Calculated properties

crystal	space group	case	functional	remark	result
4H-silicon carbide	#186	B_C-C_i associate, 4H polytype, charge -1, Cs symmetry, atom: the defect's C, with 1 B and 3 Si as neighbours	DFT-r2SCAN	-	on-site force constant (stiffest axis, with all other atoms held) 41.9 eV/Å²; on-site force constant (middle axis, with all other atoms held) 39.8 eV/Å²; on-site force constant (softest axis, with all other atoms held) 15.7 eV/Å²
hafnium orthosilicate	#141	N_O-P_Si associate, charge -2, Cs symmetry, atom: the defect's P, with 1 N, 2 O and 1 Si as neighbours	DFT-r2SCAN	-	on-site force constant (stiffest axis, with all other atoms held) 64.6 eV/Å²; on-site force constant (middle axis, with all other atoms held) 35.0 eV/Å²; on-site force constant (softest axis, with all other atoms held) 31.0 eV/Å²
diamond cubic silicon	-	H_i-N_i associate, charge 0, C1 symmetry, atom: the defect's N, with 1 H and 2 Si as neighbours	DFT-r2SCAN	the structure may be metastable in r2SCAN	on-site force constant (stiffest axis, with all other atoms held) 51.1 eV/Å²; on-site force constant (middle axis, with all other atoms held) 46.8 eV/Å²; on-site force constant (softest axis, with all other atoms held) 2.05 eV/Å²
wurtzite AlN	P63mc	C on N's site next to interstitial H, charge 0, Cs symmetry, atom: the defect's H, with 1 C as neighbours	DFT-r2SCAN	-	on-site force constant (stiffest axis, with all other atoms held) 32.3 eV/Å²; on-site force constant (middle axis, with all other atoms held) 2.47 eV/Å²; on-site force constant (softest axis, with all other atoms held) 2.23 eV/Å²; harmonic zero-point energy with H less that with D 80 meV
HZO	#7	C_O-H_i associate, polar orthorhombic phase, Hf and Zr in alternate (001) planes, charge +1, at a 3-fold site of O, C1 symmetry, atom: the defect's C, with 1 H, 1 O, 1 Zr and 1 Hf as neighbours	DFT-r2SCAN	the structure may be metastable in r2SCAN	on-site force constant (stiffest axis, with all other atoms held) 39.6 eV/Å²; on-site force constant (middle axis, with all other atoms held) 26.6 eV/Å²; on-site force constant (softest axis, with all other atoms held) 14.0 eV/Å²
β-Si3N4	P63/m	C on Si's site next to a vacancy of N, charge 0, Cs symmetry, atom: the defect's C, with 3 N as neighbours	DFT-r2SCAN	-	on-site force constant (stiffest axis, with all other atoms held) 36.1 eV/Å²; on-site force constant (middle axis, with all other atoms held) 35.8 eV/Å²; on-site force constant (softest axis, with all other atoms held) 9.73 eV/Å²
m-zirconium oxide	-	O_i-O_i associate, charge +2, C1 symmetry, atom: the defect's O with the longer distance to its nearest O, with 1 O and 3 Zr as neighbours	DFT-r2SCAN	-	on-site force constant (stiffest axis, with all other atoms held) 25.7 eV/Å²; on-site force constant (middle axis, with all other atoms held) 10.2 eV/Å²; on-site force constant (softest axis, with all other atoms held) 3.43 eV/Å²
baddeleyite-type hafnium dioxide	-	F_O-H_i associate, charge 0, at a 3-fold site of O, C1 symmetry, atom: the defect's H, with 3 Hf, 1 F and 3 O as neighbours	DFT-r2SCAN	-	on-site force constant (stiffest axis, with all other atoms held) 7.52 eV/Å²; on-site force constant (middle axis, with all other atoms held) 6.88 eV/Å²; on-site force constant (softest axis, with all other atoms held) 3.21 eV/Å²; harmonic zero-point energy with H less that with D 66 meV
2H-WS2	P63/mmc	interstitial H, 2H polytype, at the measured lattice, charge 0, Cs symmetry, atom: the defect's H, with 1 S as neighbours	DFT-r2SCAN	-	on-site force constant (stiffest axis, with all other atoms held) 12.1 eV/Å²; on-site force constant (middle axis, with all other atoms held) 1.55 eV/Å²; on-site force constant (softest axis, with all other atoms held) 1.18 eV/Å²; harmonic zero-point energy with H less that with D 54 meV
alpha-Al2O3	R-3c	C on O's site next to C on O's site, charge -1, C1 symmetry, atom: the other of the defect's two C, with 1 C and 4 Al as neighbours	DFT-r2SCAN	-	on-site force constant (stiffest axis, with all other atoms held) 36.3 eV/Å²; on-site force constant (middle axis, with all other atoms held) 25.0 eV/Å²; on-site force constant (softest axis, with all other atoms held) 15.7 eV/Å²
quartz (silicon dioxide)	#154	C_Si-N_O associate, charge 0, C1 symmetry, atom: the defect's N, with 1 C and 1 Si as neighbours	DFT-r2SCAN	-	on-site force constant (stiffest axis, with all other atoms held) 47.2 eV/Å²; on-site force constant (middle axis, with all other atoms held) 12.6 eV/Å²; on-site force constant (softest axis, with all other atoms held) 6.55 eV/Å²
α-gallium(III) nitride	-	N_i, charge 0, Cs symmetry, atom: the defect's N, with 1 N and 2 Ga as neighbours	DFT-r2SCAN	-	on-site force constant (stiffest axis, with all other atoms held) 43.9 eV/Å²; on-site force constant (middle axis, with all other atoms held) 23.5 eV/Å²; on-site force constant (softest axis, with all other atoms held) 6.80 eV/Å²
IGZO	#10	O_i, Ga and Zn ordered in rows, charge 0, C1 but nearly Cs symmetry, atom: the defect's O, with 1 O, 1 Ga and 1 In as neighbours	DFT-r2SCAN	-	on-site force constant (stiffest axis, with all other atoms held) 30.4 eV/Å²; on-site force constant (middle axis, with all other atoms held) 21.0 eV/Å²; on-site force constant (softest axis, with all other atoms held) 2.05 eV/Å²
zinc-blende boron nitride	-	Be_B-C_N associate, charge 0, C3v symmetry, atom: the defect's C, with 3 B and 1 Be as neighbours	DFT-r2SCAN	-	on-site force constant (stiffest axis, with all other atoms held) 41.6 eV/Å²; on-site force constant (middle axis, with all other atoms held) 40.0 eV/Å²; on-site force constant (softest axis, with all other atoms held) 19.6 eV/Å²